Computed values

RPBE run on a single Ta adatom on Cu(110) under 3% of biaxial tension (remark: the same calculation in r2SCAN+rVV10 missed its lab check on metal adatoms; the adatom is metastable, as it's lower once it enters or rearranges the surface) finished: adatom binding energy relative to the free atom (negative = bound) = -4.535 eV